First-principles data

As measured, bulk Cs2O (R-3m) has a band gap of 2.0 eV. We ran r2SCAN on the (112̄0) facet of anti-CdCl2-type Cs₂O (10.3 Å film) and found that its calculated band gap is 1.11 eV.